crystal	case	method	remark	result
CF3C(O)O* dissociation to CF2C(O)O* + F* at the (0001) surface of ruthenium	-	r2SCAN+rVV10//rev-vdW-DF2	not checked against measurements	reaction energy E_rxn, non-interacting separate adsorbates -0.54 eV
pristine Mo(110) surface	reaction Br* + H* → HBr (ligand's removal by adsorbed hydrogen; following HBr → Br* + H*), surface supercell of 1.12 nm²	r2SCAN+rVV10	not checked against measurements	net reaction energy to the desorbed, separated products 3.35 eV